Calculated properties

LAK run on CNTiV (space group Cm) finished: density of states within about 0.4 eV of the Fermi level = 0.417 states/eV per atom
optB88-vdW run on HfNb3Si4 (space group Pmmn) finished: density of states within about 0.4 eV of the Fermi level = 0.488 states/eV per atom
PBE+D3(BJ) run on MoReS₈Sn₂ (space group P3m1), (0001) biaxial strain, ε = -3% finished: density of states within about 0.4 eV of the Fermi level = 0.288 states/eV per atom, energy relative to the unstrained cell = 28.00 meV/atom, mean in-plane stress, positive in tension = -7.914 GPa
LDA run on CN₅Ti₆ (space group P2/m) finished: density of states within about 0.4 eV of the Fermi level = 0.375 states/eV per atom